Simulation summary

HfTi2C2N in P3m1 by LDA → formation energy -1.38 eV per atom
BeAl2SiN4 in I-42m by RPA@r2SCAN → formation energy -1.43 eV per atom
1T-manganese diselenide by BEEF-vdW (remark: doubtful: it relaxed to a cell whose proportions differ from the given one's by over 8%) → formation energy -0.48 eV per atom [measured: MnSe2 (Pa-3): formation enthalpy -40 kcal/mol]
Na2Ag3Br5 in C2/m by PBEsol → formation energy -0.89 eV per atom
MgLuZn in P-62m by AM05 (remark: doubtful: it includes the strain energy of another functional's geometry) → formation energy -0.21 eV per atom
LaRu2In2C in P4/mmm by r2SCAN-L (remark: doubtful: it includes the strain energy of another functional's geometry) → formation energy -0.21 eV per atom
Hg2Pb2AsP2Sb in C2 by LDA (remark: doubtful: it includes the strain energy of another functional's geometry) → formation energy 0.20 eV per atom
Zn4Cd2Te5Se in Cm by HSE06 → formation energy -0.63 eV per atom